We ran DFT (PBEsol) on Cd2SeTe in P4/nmm and found that its D(E) averaged from about 0.2 eV below to about 0.2 eV above EF is 0.332 states/eV per atom.

When GaAlSb2 in I-42d is calculated with DFT-LDA, the bulk elastic modulus is 57 GPa.

We ran SevenNet-l3i5 (machine-learned potential) on Ba2SrTiSn2O9 in P-3m1 and found that its enthalpy of formation is -2.49 eV/atom.

We ran DFT (PBEsol) on Ca2BiBr in R-3m (+1% axial strain in the [0001] direction) (remark: without LO-TO splitting) and found that its highest phonon wavenumber at q = 0 (without LO–TO splitting) is 196 cm^-1.